Calculated properties

When Si2 W1 (C222, orthorhombic) (temperature: 600, bands: hse06, doping: 20) is calculated with Boltzmann transport in two models of scattering (r2SCAN's bands fitted to HSE06's, with spin-orbit coupling), the two-signed Seebeck coefficient at 600 K is 76 μV/K.